Crystal  Symmetry  System  Functional  Remark  Result
AgAuZr2  P4/mmm  (110)-oriented surface, film thickness 4.3 Å  HSE06  doubtful: it includes the strain energy of another functional's geometry  surface energy γ 1.4 J m⁻²
Ag7Au3  C2/m  (001)-oriented surface, film thickness 14.3 Å  HSE12s  doubtful  electronic DOS in a window of about ±0.2 eV centered on the Fermi energy 0.265 states/eV per atom
InCa4Sb  P4/mmm  -  r²SCAN+SOC  -  electronic DOS in a window of about ±0.2 eV centered on the Fermi energy 0.269 states/eV per atom
IrPrGe  Pnma  (010)-oriented surface, film thickness 4.4 Å  PBEsol  -  electronic DOS in a window of about ±0.2 eV centered on the Fermi energy 2.575 states/eV per atom; spin polarisation near the Fermi level 75.75 %
V2TaN  C2/m  -  PET-OMat-S (machine-learned potential)  without LO-TO splitting  maximum zone-center phonon frequency (no LO-TO splitting) 683 cm-1
Al3Ga2  R-3m  -  mBEEF  -  electronic DOS in a window of about ±0.4 eV centered on the Fermi energy 0.365 states/eV per atom
LaPdP  P63/mmc  Ag substituting for Pd, 1 in 8  HSE06  doubtful: it includes the strain energy of another functional's geometry  substitutional energy 2.0 eV
AlGaNP  P-4m2  -  r²SCAN+rVV10  doubtful: the average over energy may be far from the value at the Fermi level itself, and can even change the other way  electronic DOS in a window of about ±0.4 eV centered on the Fermi energy 0.079 states/eV per atom
MgRb2CsBr5  Immm  neutral bromine vacancy (next to 2 Mg), relative to the pure elements, supercell of 36 atoms  HSE06  -  defect formation energy 3.9 eV
CoLaC  P2_1/c  -  LDA  -  mean atomic volume 15 Å³ per atom
SrAl2  P6/mmm  (11-20) surface, 9.3 Å film  r2SCAN  doubtful: it includes the strain energy of another functional's geometry  surface energy γ 1.1 J m⁻²
SnInLa14  P4/mmm  neutral lanthanum vacancy (site 1 of 5), relative to the pure elements, supercell of 32 atoms  HSE06  doubtful: it includes the strain energy of another functional's geometry  defect formation energy 1.3 eV
AlCo2Ti2  P4/mbm  -  PBEsol  -  electronic DOS in a window of about ±0.2 eV centered on the Fermi energy 0.826 states/eV per atom
Ga4Eu  I4/mmm  (100)-oriented surface, film thickness 6.5 Å  PBEsol  -  surface energy γ 0.9 J m⁻²
Hf5CN4  I4/mmm  -  HSE06  -  electronic DOS in a window of about ±0.2 eV centered on the Fermi energy 0.232 states/eV per atom
Ni4ZnO8  R-3m  -  HSE12  not the ground state  highest spin magnetic moment among all atomic sites 1.760 μB